Simulation summary

orthorhombic CdBe₂Se₃ (space group Fdd2) by DFT-PBEsol → conduction-band effective mass 0.19 mₑ
monoclinic Ga₂Al₃N₃As₂ (space group C2) by DFT (LDA) → conduction-band effective mass 0.14 mₑ
monoclinic In₄Se₃S (space group Pm), nanosheet, 1 layer thick by r2SCAN+D3(BJ) → conduction-band effective mass 0.21 mₑ
monoclinic W₂S₃Te (space group P2/m) by r2SCAN+D3(BJ)-ATM+SOC → conduction-band effective mass 0.57 mₑ
ZrPtSSe3 (space group Cm), sheet, 2 layers by r2SCAN+D3(BJ) → conduction-band effective mass 0.42 mₑ
monoclinic Cd₃Mg₂S₂Se₃ (space group Cm) by HISS → conduction-band effective mass 0.19 mₑ
tetragonal NbGa₂PO₈ (space group P-4) by DFT-PBEsol (remark: doubtful) → conduction-band effective mass 1.78 mₑ
orthorhombic HgZnS₂ (space group Pmc2₁) by DFT-r2SCAN → conduction-band effective mass 0.11 mₑ
Zn2Cd3STe4 (space group P1) by DFT-PBEsol → conduction-band effective mass 0.07 mₑ
monoclinic Co₂Cs₄Se₃SF₂ (space group Cm) by r2SCAN+rVV10 (remark: doubtful) → conduction-band effective mass 1.21 mₑ
monoclinic HgZnMg₆Se₆Te₂ (space group Cm) by DFT-r2SCAN → conduction-band effective mass 0.20 mₑ
orthorhombic Sr₂RbCsCl₆ (space group Cmmm) by PBEsol+D3(BJ) → conduction-band effective mass 0.41 mₑ
ZrPt4S5Se5 (space group Cm), sheet, 2 layers by HSE06+D3(BJ) → conduction-band effective mass 0.71 mₑ
half-Heusler RhTiSb by DFT (LDA) → conduction-band effective mass 0.62 mₑ
monoclinic Cd₂ZnMg₃S₃Se₃ (space group Cm) by DFT-PBEsol → conduction-band effective mass 0.16 mₑ
monoclinic LiH₃O₂ (space group C2/m) by HSE06+D3 → conduction-band effective mass 0.55 mₑ
orthorhombic TiMg₂SiN₄ (space group Pmn2₁) by AM05 → conduction-band effective mass 1.27 mₑ
triclinic Au₃AgC₄N₄S₄ (space group P1) by DFT-PBEsol → conduction-band effective mass 0.51 mₑ
monoclinic CuAuRb₂Te₂ (space group C2/m) by MGGAC → conduction-band effective mass 0.38 mₑ
K2Na2PbO4 (space group C2/m) by DFT-r2SCAN → conduction-band effective mass 0.39 mₑ
rhombohedral Cr₂Ta₂O₁₁ (space group R-3m) by LDA+U → conduction-band effective mass 0.87 mₑ
monoclinic SnGeO₃ (space group P2₁/c), nanosheet, 1 layer thick by r2SCAN+rVV10 → conduction-band effective mass 0.67 mₑ
trigonal SnLa₂I₂ (space group P-3m1) by LAK → conduction-band effective mass 0.31 mₑ
trigonal Zn₆Se₅Te (space group P31m) by PBEsol+D3 → conduction-band effective mass 0.09 mₑ